Computed values

Formula; Case; Theory; Remark; Work function of the uncoated surface [eV]
bare Pt(111); ordered monolayer of the amine C18H39N (R-NH2 → RNH2*, R = octadecyl), 5 molecules per nm², 1 per cell; optB88-vdW on rev-vdW-DF2 geometries; "not checked against measurements; noisy by about 0.05 eV"; 5.99
bare W(110); ordered monolayer of the thiol C6HF5S (R-SH → RS* + ½ H2, R = pentafluorophenyl), 4.04 molecules per nm², 2 per cell; optB88-vdW on rev-vdW-DF2 geometries; "not checked against measurements; noisy by about 0.05 eV"; 5.07
bare Ni(111) surface; ordered monolayer of the alcohol C4H10O (R-OH → RO* + ½ H2, R = butyl), 4.81 molecules/nm², 1 per cell; optB88-vdW on rev-vdW-DF2 geometries; "not checked against measurements; noisy by about 0.05 eV"; 5.38
bare Al(111) surface; ordered monolayer of the phosphonic acid C12H27O3P (R-PO(OH)2 → RPO3H* + ½ H2, R = dodecyl), 4.15 molecules/nm², 2 per cell; rev-vdW-DF2; not checked against measurements; 4.25
bare Rh(111) surface; ordered monolayer of the phosphonic acid C6H6F9O3P (R-PO(OH)2 → RPO3H* + ½ H2, R = 1H,1H,2H,2H-perfluorohexyl), 2.3 molecules/nm², 1 per cell; optB88-vdW on rev-vdW-DF2 geometries; "not checked against measurements; noisy by about 0.05 eV"; 5.46
bare Cu(110); ordered monolayer of the phosphonic acid C8H19O3P (R-PO(OH)2 → RPO3H* + ½ H2, R = octyl), 3.72 molecules per nm², 1 per cell; rev-vdW-DF2; not checked against measurements; 4.73
bare RuO2(110); ordered monolayer of C6H6O (R-OH → RO* + H*, R = phenyl, H* on a surface anion), 5.1 molecules per nm², 2 per cell; rev-vdW-DF2; "not checked against measurements; r2SCAN+rVV10's magnetism here may be an artefact"; 5.68
bare NiAl(110); ordered monolayer of the carboxylic acid C13H23F3O2 (R-COOH → RCOO* + ½ H2, R = 12,12,12-trifluorododecyl), 3.46 molecules per nm², 2 per cell; optB88-vdW on rev-vdW-DF2 geometries; "not checked against measurements; noisy by about 0.05 eV"; 4.88
clean (100) facet of TiN; ordered monolayer of the carboxylic acid C13H23F3O2 (R-COOH → RCOO* + ½ H2, R = 12,12,12-trifluorododecyl), 3.2 molecules/nm², 2 per cell; optB88-vdW on rev-vdW-DF2 geometries; "not checked against measurements; noisy by about 0.05 eV"; 3.19
bare CoSi2(111), ending in a Si-Co-Si trilayer; ordered monolayer of the phosphonic acid C6H7O3P (R-PO(OH)2 → RPO3H* + ½ H2, R = phenyl), 4.1 molecules/nm², 2 per cell; r2SCAN+rVV10 on rev-vdW-DF2 geometries; not checked against measurements; 5.34
bare Ta(110) surface; ordered monolayer of the carboxylic acid C12H24O2 (R-COOH → RCOO* + ½ H2, R = undecyl), 5.21 molecules/nm², 2 per cell; BEEF-vdW on rev-vdW-DF2 geometries; not checked against measurements; 5.01
bare Ir(111) surface; ordered monolayer of the phosphonic acid C18H39O3P (R-PO(OH)2 → RPO3H* + ½ H2, R = octadecyl), 4.49 molecules/nm², 2 per cell; r2SCAN+rVV10 on rev-vdW-DF2 geometries; not checked against measurements; 5.64